tetragonal Pt2Zr3Hf in #99
functional: PET-OMAD-S (machine-learned potential)
remark: without LO-TO splitting
highest-frequency Γ mode without LO–TO splitting: 219 1/cm

tetragonal CrTi4C4 in #87
functional: HSE06
remark: without LO-TO splitting
highest-frequency Γ mode without LO–TO splitting: 730 1/cm

hexagonal Ti2Se in #194
functional: CHGNet 0.3.0 (machine-learned potential)
remark: without LO-TO splitting
highest-frequency Γ mode without LO–TO splitting: 261 1/cm

tetragonal InZn3O4 in #121
functional: PBEsol
remark: without LO-TO splitting
highest-frequency Γ mode without LO–TO splitting: 466 1/cm

orthorhombic Ga2IrSc in #63
functional: r²SCAN
remark: without LO-TO splitting
highest-frequency Γ mode without LO–TO splitting: 232 1/cm

tetragonal Au3Hf2 in #129
functional: PBEsol
remark: without LO-TO splitting
highest-frequency Γ mode without LO–TO splitting: 167 1/cm

trigonal In2BSb3 in #156
functional: SG4
remark: without LO-TO splitting
highest-frequency Γ mode without LO–TO splitting: 539 1/cm

RbKCaH4 in I4mm, +5.4% shear strain between [001] and [100]
functional: r²SCAN
remark: without LO-TO splitting
highest-frequency Γ mode without LO–TO splitting: 1211 1/cm

MoGe in P213
functional: MACE-MPA-0 (machine-learned potential)
remark: without LO-TO splitting
highest-frequency Γ mode without LO–TO splitting: 257 1/cm

triclinic AlSeCl7 in #1, P = 8 GPa
functional: r2SCAN+D3(BJ)
remark: without LO-TO splitting
highest-frequency Γ mode without LO–TO splitting: 581 1/cm

rhombohedral Zn2HgCdTe4 in #160
functional: r²SCAN
remark: without LO-TO splitting
highest-frequency Γ mode without LO–TO splitting: 183 1/cm

YLaPdCu in F-43m
functional: HSE06
remark: without LO-TO splitting
highest-frequency Γ mode without LO–TO splitting: 134 1/cm

triclinic In9Al3Ru4 in #1, (001) biaxial strain, ε = +2.4%
functional: SevenNet-l3i5 (machine-learned potential)
remark: without LO-TO splitting
highest-frequency Γ mode without LO–TO splitting: 332 1/cm

In2MnZnF6 in Fm-3m, +2% biaxial strain in the (110) plane
functional: HSE06
remark: without LO-TO splitting
highest-frequency Γ mode without LO–TO splitting: 450 1/cm

tetragonal ZnAu2Ni in #119
functional: MACE-MPA-0 (machine-learned potential)
remark: without LO-TO splitting
highest-frequency Γ mode without LO–TO splitting: 157 1/cm

hexagonal GaAuV in #189
functional: PBEsol
remark: not the ground state; without LO-TO splitting
highest-frequency Γ mode without LO–TO splitting: 228 1/cm

tetragonal Al2In2PAs3 in #115, (110) biaxial strain, ε = -1%
functional: rev-vdW-DF2
remark: without LO-TO splitting
highest-frequency Γ mode without LO–TO splitting: 364 1/cm

Li7TaO6 in R3, +2.4% uniaxial strain along [0001], other dimensions held
functional: r²SCAN
remark: without LO-TO splitting
highest-frequency Γ mode without LO–TO splitting: 741 1/cm

triclinic SnC2N2Se2 in #2, cell parameters taken from SnC2N2S2
functional: rVV10
remark: without LO-TO splitting
highest-frequency Γ mode without LO–TO splitting: 2075 1/cm

monoclinic PbIn2Br2I2 in #12, (100) biaxial strain, ε = +1.6%
functional: r²SCAN
remark: without LO-TO splitting
highest-frequency Γ mode without LO–TO splitting: 113 1/cm

monoclinic ZnCdSe2 in #8
functional: PET-OMAD-S (machine-learned potential)
remark: without LO-TO splitting
highest-frequency Γ mode without LO–TO splitting: 214 1/cm

trigonal Ti2TaSiC4 in #156
functional: PBEsol
remark: without LO-TO splitting
highest-frequency Γ mode without LO–TO splitting: 753 1/cm

Mn2C in I4/mcm
functional: PET-OMat-S (machine-learned potential)
remark: without LO-TO splitting
highest-frequency Γ mode without LO–TO splitting: 506 1/cm

Mg5TaO6 in C2/m
functional: MACE-MPA-0 (machine-learned potential)
remark: without LO-TO splitting
highest-frequency Γ mode without LO–TO splitting: 623 1/cm